Calculated properties

We ran rev-vdW-DF2 on Rh(acac)3 adsorbed on Rh(211) precovered with 10.1 H per nm² (1.78 nm² cell, acac: acetylacetonate) and found that its sum of net atomic Bader charges over the adsorbate is 0.02 e, its ΔWF on adsorption is -1.73 eV and its top harmonic vibrational frequency of the adsorbed species is 3115 cm⁻¹. When AlH(CH3) adsorbed on Al/Ni-terminated NiAl(110) precovered with 22.4 Ni per nm² (0.94 nm² cell) is calculated with rev-vdW-DF2 (remark: an adsorbed state may be short-lived), the sum of net atomic Bader charges over the adsorbate is 0.90 e, the ΔWF on adsorption is -0.25 eV and the top harmonic vibrational frequency of the adsorbed species is 3028 cm⁻¹. We ran rev-vdW-DF2 on MoBr4 adsorbed on the Si-terminated Mo3Si(110) surface precovered with 17.7 Si atoms/nm² (surface cell area 1.35 nm²) (remark: the surface itself rearranges; the search may have missed a lower arrangement of the layer) and found that its sum of net atomic Bader charges over the adsorbate is -1.22 e, its ΔWF on adsorption is 0.50 eV and its top harmonic vibrational frequency of the adsorbed species is 255 cm⁻¹. When CHNH on Al-terminated D0₂₃-ZrAl3(110) is calculated with rev-vdW-DF2, the sum of net atomic Bader charges over the adsorbate is -1.49 e, the work function change upon adsorption at one adsorbate per 1.47 nm² is -0.15 eV and the top harmonic vibrational frequency of the adsorbed species is 3307 cm⁻¹. When Hf(cyclo[CCHCHCHCH])(N(CH3)2)3 adsorbed on Hf/N-terminated HfN(100) is calculated with rev-vdW-DF2 (remark: an adsorbate's ring lies on the surface, and has nearly left its metal), the sum of net atomic Bader charges over the adsorbate is -1.13 e, the work function change upon adsorption at one adsorbate per 1.54 nm² is 0.02 eV and the top harmonic vibrational frequency of the adsorbed species is 3104 cm⁻¹. We ran rev-vdW-DF2 on CO adsorbed on Si-terminated MnP-type RhSi(011) (axes b < a < c) precovered with 6.3 Cl per nm² (surface cell area 1.58 nm²) and found that its sum of net atomic Bader charges over the adsorbate is -0.14 e, its ΔWF on adsorption is 0.01 eV and its top harmonic vibrational frequency of the adsorbed species is 1935 cm⁻¹. When adsorbed SiH3CH3 on Si-terminated NbSi2(10-12) carrying 6.5 pre-adsorbed Br per nm² (surface cell area 1.53 nm²) is calculated with rev-vdW-DF2 (remark: the surface itself rearranges; an adsorbed state may be short-lived), the sum of net atomic Bader charges over the adsorbate is -0.01 e, the ΔWF on adsorption is 0.01 eV and the top harmonic vibrational frequency of the adsorbed species is 3024 cm⁻¹. When adsorbed O2 on a ruthenium (10-15) surface already covered with 1.8 ethylbenzene molecules per square nanometer (1.69 nm² cell, PhEt: ethylbenzene) is calculated with rev-vdW-DF2 (remark: an adsorbed state may be short-lived; only a state on top of the layer, and a chemisorbed one may have been missed; it may split as it lands), the sum of net atomic Bader charges over the adsorbate is -0.26 e, the ΔWF on adsorption is 0.41 eV and the top harmonic vibrational frequency of the adsorbed species is 1319 cm⁻¹. We ran rev-vdW-DF2 on SiH2CH3 adsorbed on Ni/Si-terminated NiSi(111) precovered with 2.6 PF3 per nm² (1.16 nm² cell) (remark: the layer rearranges into a higher form than its reference, and a lower one may exist) and found that its sum of net atomic Bader charges over the adsorbate is 0.19 e, its ΔWF on adsorption is -0.19 eV and its top harmonic vibrational frequency of the adsorbed species is 3042 cm⁻¹. When Si(CH3)3Cl/ZrN(100) (clean surface) (associative (non-dissociative) adsorption at 0.73 nm⁻²) is calculated with r2SCAN+rVV10 (remark: the program warned about an electronic state; at best metastable, as a reacted form is lower in r2SCAN+rVV10), the adsorbate charge state from Bader charge analysis (net charge, electron gain negative) is -0.10 e and the adsorbate-induced work-function shift, Δφ is -0.49 eV. When CN adsorbed on Al-terminated Ni2Al3(10-11) is calculated with rev-vdW-DF2, the sum of net atomic Bader charges over the adsorbate is -2.42 e, the work function change upon adsorption at one adsorbate per 1.21 nm² is 0.17 eV and the top harmonic vibrational frequency of the adsorbed species is 1248 cm⁻¹. When SiMe3Cl adsorbed on GaAs(100)-(2×2), ending in As-S pairs (coverage 0.78 per nm², intact) is calculated with r2SCAN+rVV10, the adsorbate charge state from Bader charge analysis (net charge, electron gain negative) is -0.01 e and the VL shift upon adsorption is -0.62 eV.